Relaxed structures from a DFT study of a free-standing (101) film of 8 cation layers cut from polar orthorhombic (Pca21) Hf0.5Zr0.5O2; polar axis c, Hf and Zr in alternate planes, with 4 H2O taken up on each face per 37 Å² cell

They can include metastable forms, forms that only their symmetry keeps from distorting, and reference structures, such as a clean host or a free molecule. Many lattices were held, and may come from another functional. Learned potentials proposed many of the starting structures, and made any amorphous part.

A film (16 H, 8 Hf, 40 O and 8 Zr atoms), relaxed in r2SCAN+rVV10:
72
Lattice="5.0387 0 0 0 7.3042 0 0 0 34.2" pbc="T T F"
H 3.686 5.392 6.979
O 3.646 5.251 7.93
H 2.186 0.769 8.275
H 1.927 4.682 8.323
H 3.251 6.113 8.303
H 0.331 4.69 8.386
O 1.142 4.218 8.674
O 2.493 0.065 8.856
H 4.037 0.474 9.164
O 4.953 0.862 9.291
H 4.768 1.811 9.568
H 3.796 3.6 9.846
O 4.435 3.111 10.375
Hf 1.422 0.093 10.726
O 2.523 5.587 10.716
O 2.106 2.131 10.774
Zr 1.192 4.064 11.011
O 0.073 5.888 11.099
O 0.236 1.023 12.256
Zr 3.603 2.112 12.306
O 2.638 0.154 12.439
O 2.494 3.926 12.588
Hf 3.681 5.619 12.551
O 5 3.882 12.831
O 4.692 6.452 14.126
Zr 1.29 0.317 14.199
O 2.699 2.04 14.179
O 2.316 5.629 14.329
Hf 1.365 3.709 14.461
O 0.243 2.008 14.913
O 2.302 0.241 16.008
O 0.265 4.561 15.953
Zr 3.671 5.75 16.029
O 2.648 3.688 16.142
Hf 3.672 1.834 16.246
O 4.741 0.095 16.752
O 4.712 2.666 17.797
O 2.644 5.645 17.804
Zr 1.301 3.853 17.882
O 2.346 1.813 17.98
Hf 1.32 7.27 18.084
O 0.234 5.513 18.592
O 2.348 3.766 19.646
O 0.277 0.766 19.65
Zr 3.685 1.957 19.692
O 2.649 7.22 19.789
Hf 3.679 5.386 19.926
O 4.759 3.618 20.427
O 2.608 1.85 21.431
Zr 1.303 0.06 21.542
O 4.653 6.183 21.525
O 2.242 5.371 21.576
Hf 1.352 3.482 21.747
O 0.222 1.758 22.298
O 2.431 7.301 23.239
O 2.825 3.501 23.295
O 0.373 4.442 23.348
Zr 3.557 5.485 23.344
Hf 3.658 1.645 23.572
H 0.327 3.783 24.104
O 4.703 7.159 24.15
H 0.401 7.063 24.768
O 4.93 2.518 25.01
H 1.425 2.098 25.296
O 2.334 1.682 25.416
O 3.378 5.156 25.413
H 4.413 2.992 25.674
H 2.123 0.798 25.788
H 4.068 5.68 25.839
H 2.137 5.886 25.99
O 1.404 6.531 26.281
H 1.265 6.396 27.221

A film (16 H, 8 Hf, 40 O and 8 Zr atoms), relaxed in r2SCAN+rVV10:
72
Lattice="5.0387 0 0 0 7.3042 0 0 0 34.1" pbc="T T F"
H 3.436 1.034 7.017
O 3.253 1.122 7.956
H 1.127 4.784 8.061
H 1.333 0.765 8.43
H 4.122 0.918 8.393
H 2.674 2.861 8.51
O 0.392 5.113 8.609
H 0.477 6.108 8.637
O 2.522 3.772 8.811
O 0.62 0.398 8.976
H 3.33 5.901 9.705
H 3.966 3.346 9.783
O 2.696 5.96 10.431
O 4.607 3.09 10.487
Zr 1.371 4.08 10.512
O 2.185 2.09 10.837
Hf 1.295 0.264 10.948
O 0.257 5.81 11.286
O 2.354 4.138 12.329
O 0.127 1.015 12.373
Zr 3.591 2.276 12.38
O 2.588 0.129 12.582
Hf 3.753 5.661 12.644
O 4.758 3.875 13.155
O 2.606 2.171 14.163
O 4.756 6.423 14.231
Zr 1.308 0.348 14.335
O 2.387 5.578 14.427
Hf 1.301 3.788 14.491
O 0.24 1.999 15.031
O 2.378 0.267 16.059
O 0.288 4.55 16.081
Zr 3.691 5.73 16.126
O 2.649 3.673 16.24
Hf 3.71 1.873 16.363
O 4.787 0.084 16.843
O 4.729 2.66 17.926
O 2.65 5.653 17.887
Zr 1.338 3.842 17.974
O 2.361 1.791 18.088
Hf 1.325 7.261 18.193
O 0.253 5.496 18.717
O 2.379 3.753 19.741
O 0.293 0.757 19.762
Zr 3.69 1.948 19.812
O 2.669 7.203 19.903
Hf 3.705 5.369 20.056
O 4.776 3.595 20.575
Zr 1.31 0.041 21.623
O 2.625 1.846 21.555
O 4.668 6.174 21.648
O 2.256 5.333 21.695
Hf 1.351 3.453 21.893
O 0.25 1.72 22.455
O 2.432 7.274 23.324
O 2.852 3.472 23.462
O 0.388 4.45 23.489
Zr 3.537 5.459 23.495
Hf 3.63 1.595 23.729
H 0.417 3.851 24.276
O 4.723 7.129 24.326
H 0.642 7.104 24.451
O 0.014 2.477 25.179
H 0.936 2.08 25.346
O 2.409 1.532 25.478
O 3.069 5.388 25.485
H 2.307 0.637 25.822
H 3.556 6.084 25.941
H 4.601 2.815 26.059
H 3.347 4.121 26.602
H 2.995 2.645 26.826
O 3.659 3.314 27.083

A film (16 H, 8 Hf, 40 O and 8 Zr atoms), relaxed in r2SCAN+rVV10:
72
Lattice="5.0387 0 0 0 7.3042 0 0 0 32.5" pbc="T T F"
H 3.652 5.505 6.99
O 4.264 5.37 7.719
H 1.005 3.775 7.832
H 0.433 0.927 7.87
H 4.611 6.265 7.947
H 2.264 1.818 8.418
O 1.619 3.385 8.466
O 4.994 0.54 8.61
H 3.495 0.745 8.573
O 2.483 0.851 8.552
H 3.208 5.581 9.186
H 4.3 2.465 9.336
O 2.619 5.749 9.958
O 4.33 3.078 10.081
Hf 1.249 0.159 10.295
Zr 1.275 3.952 10.426
O 0.176 5.671 10.417
O 1.869 2.002 10.953
O 4.491 0.536 11.33
Hf 3.824 5.816 11.893
Zr 3.752 2.272 12.034
O 2.521 4.183 12.167
O 2.041 6.938 12.198
O 5.028 3.944 12.289
O 2.521 1.991 13.698
O 4.514 6.38 13.695
O 0.005 1.826 13.838
Hf 1.262 3.684 13.935
Zr 1.29 0.149 14.046
O 1.966 5.491 14.564
O 4.506 3.986 15.029
Hf 3.792 2.021 15.534
Zr 3.798 5.788 15.659
O 2.531 0.35 15.782
O 0.011 0.204 15.92
O 1.988 3.107 15.868
O 2.539 5.494 17.327
O 4.47 2.581 17.351
O 0.019 5.346 17.472
Hf 1.271 7.178 17.575
Zr 1.272 3.649 17.692
O 1.952 1.679 18.201
O 4.518 0.174 18.68
Hf 3.797 5.519 19.18
Zr 3.768 1.978 19.3
O 2.497 3.875 19.414
O 2.022 6.62 19.518
O 5.015 3.701 19.553
O 2.491 1.768 20.959
O 4.51 6.038 21.02
O 5.024 1.514 21.093
Hf 1.198 3.396 21.214
Zr 1.278 7.149 21.322
O 1.931 5.131 21.898
O 4.406 3.67 22.306
O 2.651 0.02 22.812
Hf 3.768 1.725 22.789
Zr 3.724 5.513 22.965
O 1.862 2.663 23.171
O 0.046 7.266 23.28
H 1.869 3.338 23.868
H 0.647 0.109 24.053
O 2.396 5.113 24.636
O 4.935 4.809 24.735
H 0.911 4.929 24.725
O 4.063 2.166 24.779
H 4.737 3.84 24.826
H 2.25 1.068 25.32
H 4.716 1.656 25.274
H 2.87 4.816 25.42
H 1.942 6.867 25.389
O 1.532 0.44 25.51
